Simulation summary

When Tl2LaCeSe4 in P2/m is calculated with r2SCAN+rVV10, the NN Ce–Se separation is 2.99 Å, the NN La–Se separation is 3.01 Å and the NN Tl–Se separation is 3.32 Å.